HSE06 run on tetragonal BaSr3Sb2O (No. 107) finished: atomic volume = 32 Å³ per atom